Q: What does r²SCAN give for Mg2NbN3 (space group Cmc2_1)?
A: The elastic tensor component C11 is 226 GPa, the elastic tensor component C12 is 96.5 GPa, the elastic tensor component C13 is 97.1 GPa, the elastic tensor component C22 is 226 GPa, the elastic tensor component C23 is 112 GPa and the elastic tensor component C33 is 122 GPa.

Task: estimate the r²SCAN result for RhPt2Zn3 (space group P4/mmm).
Answer: elastic tensor component C11 218 GPa, elastic tensor component C12 204 GPa, elastic tensor component C13 170 GPa, elastic tensor component C33 268 GPa, elastic tensor component C44 99.8 GPa and elastic tensor component C66 105 GPa

Task: estimate the r²SCAN result for La2TeO5 (space group P2_1/c).
Answer: elastic tensor component C46 -3.4 GPa

Task: estimate the r²SCAN result for YFe2C2 (space group I4/mmm).
Answer: elastic tensor component C11 351 GPa, elastic tensor component C12 95.5 GPa, elastic tensor component C13 120 GPa, elastic tensor component C33 240 GPa, elastic tensor component C44 63.4 GPa and elastic tensor component C66 183 GPa

Task: estimate the r²SCAN result for ZrZnIn (space group Amm2).
Answer: elastic tensor component C44 57.9 GPa, elastic tensor component C55 73.9 GPa and elastic tensor component C66 78.6 GPa

Q: What does r2SCAN+rVV10 give for ordered Ba0.5Ca0.5S (space group P6_3/mmc)?
A: The elastic tensor component C11 is 85.6 GPa, the elastic tensor component C12 is 34.7 GPa, the elastic tensor component C13 is 32.7 GPa, the elastic tensor component C33 is 105 GPa and the elastic tensor component C44 is 37.2 GPa.

Task: estimate the r²SCAN result for ZnPdO3 (space group R-3).
Answer: elastic tensor component C15 -22.7 GPa

Q: What does r²SCAN give for La2Ga3Sn3 (space group Pmmm)?
A: The elastic tensor component C44 is 34.1 GPa, the elastic tensor component C55 is 36.9 GPa and the elastic tensor component C66 is 38.2 GPa.

Task: estimate the r2SCAN+rVV10 result for KSbSe2 (space group P-1).
Answer: elastic tensor component C45 -0.4 GPa, elastic tensor component C46 -2.4 GPa and elastic tensor component C56 -0.3 GPa

Q: What does r2SCAN+rVV10 give for C12H8CuN6O7 (space group C2/c)?
A: The elastic tensor component C11 is 31.4 GPa, the elastic tensor component C12 is 16.2 GPa, the elastic tensor component C13 is 20.5 GPa, the elastic tensor component C22 is 28.3 GPa, the elastic tensor component C23 is 14.9 GPa and the elastic tensor component C33 is 35.7 GPa.

Q: What does r²SCAN give for Ba2HoReO6 (space group Fm-3m)?
A: The elastic tensor component C11 is 266 GPa, the elastic tensor component C12 is 104 GPa and the elastic tensor component C44 is 63.5 GPa.

Task: estimate the r²SCAN result for Na3TeF (space group Pm-3m).
Answer: elastic tensor component C11 65.2 GPa, elastic tensor component C12 16.9 GPa and elastic tensor component C44 23.3 GPa

Q: What does r2SCAN+U give for Ca2NiAsO6 (space group P2_1/m)?
A: The elastic tensor component C44 is 107 GPa, the elastic tensor component C55 is 47.3 GPa, the elastic tensor component C66 is 100 GPa, the elastic tensor component C15 is -10.1 GPa, the elastic tensor component C25 is 3.7 GPa and the elastic tensor component C35 is -10.8 GPa.

Q: What does r²SCAN give for LaRhAuSi2 (space group I-4m2)?
A: The elastic tensor component C11 is 194 GPa, the elastic tensor component C12 is 76.6 GPa, the elastic tensor component C13 is 108 GPa, the elastic tensor component C33 is 207 GPa, the elastic tensor component C44 is 74.1 GPa and the elastic tensor component C66 is 25.1 GPa.

Q: What does r²SCAN give for Y7Ni2Te2 (space group Imm2)?
A: The elastic tensor component C44 is 23.1 GPa, the elastic tensor component C55 is 30.5 GPa and the elastic tensor component C66 is 40.0 GPa.

Q: What does r²SCAN give for La3Au2Zn4 (space group C2/m)?
A: The elastic tensor component C11 is 84.1 GPa, the elastic tensor component C12 is 60.1 GPa, the elastic tensor component C13 is 61.4 GPa, the elastic tensor component C22 is 124 GPa, the elastic tensor component C23 is 59.1 GPa and the elastic tensor component C33 is 81.9 GPa.

Task: estimate the r²SCAN result for Ca2Ga3Sn (space group Cm).
Answer: elastic tensor component C44 33.2 GPa, elastic tensor component C55 24.7 GPa, elastic tensor component C66 30.9 GPa, elastic tensor component C15 -1.4 GPa, elastic tensor component C25 8.1 GPa and elastic tensor component C35 -5.3 GPa

Task: estimate the r2SCAN+rVV10 result for SrSb2O4 (space group C2/m).
Answer: elastic tensor component C44 28.6 GPa, elastic tensor component C55 5.9 GPa, elastic tensor component C66 11.5 GPa, elastic tensor component C15 4.0 GPa, elastic tensor component C25 -1.7 GPa and elastic tensor component C35 0.7 GPa

Task: estimate the r2SCAN+rVV10 result for Ba2ZnHfS5 (space group Cmc2_1).
Answer: elastic tensor component C11 117 GPa, elastic tensor component C12 30.1 GPa, elastic tensor component C13 36.5 GPa, elastic tensor component C22 67.2 GPa, elastic tensor component C23 39.9 GPa and elastic tensor component C33 77.8 GPa

Q: What does r²SCAN give for RbTl2Rh3F12 (space group R-3m)?
A: The elastic tensor component C11 is 84.5 GPa, the elastic tensor component C12 is 31.3 GPa, the elastic tensor component C13 is 15.3 GPa, the elastic tensor component C33 is 38.4 GPa, the elastic tensor component C44 is 7.3 GPa and the elastic tensor component C14 is 1.2 GPa.

Q: What does r²SCAN give for olivine Mn2GeS4?
A: The elastic tensor component C11 is 91.9 GPa, the elastic tensor component C12 is 39.0 GPa, the elastic tensor component C13 is 35.6 GPa, the elastic tensor component C22 is 91.9 GPa, the elastic tensor component C23 is 35.5 GPa and the elastic tensor component C33 is 142 GPa.

Task: estimate the r2SCAN+rVV10 result for C24H32Br2N4O6 (space group P-1).
Answer: elastic tensor component C45 -1.3 GPa, elastic tensor component C46 -1.9 GPa and elastic tensor component C56 -5.2 GPa

Task: estimate the r2SCAN+rVV10 result for Ge2TeS2 (space group Cc).
Answer: elastic tensor component C46 -0.8 GPa

Q: What does r²SCAN give for AgAlGeO4 (space group I-4)?
A: The elastic tensor component C11 is 116 GPa, the elastic tensor component C12 is 56.9 GPa, the elastic tensor component C13 is 66.7 GPa, the elastic tensor component C33 is 94.9 GPa, the elastic tensor component C44 is 30.1 GPa and the elastic tensor component C66 is 30.6 GPa.

Q: What does r²SCAN give for AgCuHgSiS4 (space group I-4)?
A: The elastic tensor component C16 is -0.9 GPa.

Q: What does r²SCAN give for Ba3Pd2Ge4 (space group C2/m)?
A: The elastic tensor component C46 is 0.3 GPa.

Task: estimate the r²SCAN result for Mn5Sb4 (space group I4/m).
Answer: elastic tensor component C11 51.7 GPa, elastic tensor component C12 35.6 GPa, elastic tensor component C13 26.4 GPa, elastic tensor component C33 100 GPa, elastic tensor component C44 24.2 GPa and elastic tensor component C66 27.1 GPa

Q: What does r²SCAN give for Ba3Zn2Si2 (space group C2/m)?
A: The elastic tensor component C46 is -2.9 GPa.

Task: estimate the r²SCAN result for Cu2MnS3 (space group Fdd2).
Answer: elastic tensor component C11 108 GPa, elastic tensor component C12 53.4 GPa, elastic tensor component C13 69.9 GPa, elastic tensor component C22 106 GPa, elastic tensor component C23 69.3 GPa and elastic tensor component C33 92.0 GPa

Q: What does r²SCAN give for MnPt2 (space group Cmcm)?
A: The elastic tensor component C44 is 110 GPa, the elastic tensor component C55 is 106 GPa and the elastic tensor component C66 is 100 GPa.

Task: estimate the r²SCAN result for Ti2NiIn (space group P4/mmm).
Answer: elastic tensor component C11 208 GPa, elastic tensor component C12 54.7 GPa, elastic tensor component C13 94.9 GPa, elastic tensor component C33 187 GPa, elastic tensor component C44 61.0 GPa and elastic tensor component C66 41.7 GPa

Q: What does r2SCAN+rVV10 give for Ba6Pd2As (space group C2/m)?
A: The elastic tensor component C46 is 4.3 GPa.